Computed values

compound & symmetry & theory & E_form [eV atom⁻¹] \\
\hline
CuMoTi2Zr2 & No. 129 & r2SCAN & -0.07 \\